tellurantimony (antimony telluride), neutral vacancy on the antimony sublattice, periodic cell with 35 atoms by rev-vdW-DF2 (remark: doubtful) => net spin moment of the cell 0.002 μB, largest spin moment on one atom 0.000 μB
Ge₄Si in I4̄m2, substitutional manganese impurity at the silicon site, 1/6 substitution by LDA => net spin moment of the cell 3 μB, largest spin moment on one atom 3.507 μB
Ge₅SiN₈ in Pm, substitutional carbon impurity at the nitrogen site (site 2 of 8), 1/16 substitution by revPBE+D3(BJ) => net spin moment of the cell 1 μB, largest spin moment on one atom 0.582 μB
W₂Se₃Te in Cm, neutral tungsten antisite on the tellurium site, periodic cell with 24 atoms by LDA (remark: doubtful) => net spin moment of the cell 0.394 μB, largest spin moment on one atom 0.150 μB
SnSiO4 in P21, N substituting for O (site 1 of 4), 1 in 16 by GGA-PBEsol => net spin moment of the cell 1 μB
LiPS3 in C2/m, neutral S-on-Li antisite, 30-atom cell by GGA-PBEsol (remark: doubtful) => net spin moment of the cell 0.000 μB, largest spin moment on one atom 0.000 μB
matlockite-type bismuth oxyiodide, substitutional tin impurity at the bismuth site, 1/8 substitution by r²SCAN+D3(BJ) => net spin moment of the cell 1 μB, largest spin moment on one atom 0.267 μB
Al3GaP4 in P-43m, Ge substituting for Ga, 1 in 4 by GGA-PBE (remark: doubtful: the moment doesn't fit the electron count, so bands are partly filled on this k-mesh) => net spin moment of the cell 0.672 μB, largest spin moment on one atom 0.076 μB
CrFeO₃ in R3̄, substitutional nickel impurity at the iron site, 1/8 substitution by r²SCAN => net spin moment of the cell 14 μB, largest spin moment on one atom 3.765 μB
MgZnO2 in P3m1, neutral Zn vacancy, 36-atom cell by GGA-PBE => net spin moment of the cell 2 μB, largest spin moment on one atom 0.265 μB
Sc₂InAlN₄ in Pmm2, substitutional cadmium impurity at the aluminum site, 1/4 substitution by GGA-PBEsol (remark: doubtful) => net spin moment of the cell 0.349 μB, largest spin moment on one atom 0.052 μB
layered Li₂MnO₃, neutral vacancy on the lithium sublattice (site 3 of 3), periodic cell with 36 atoms by WC (remark: doubtful) => net spin moment of the cell 0.357 μB, largest spin moment on one atom 2.543 μB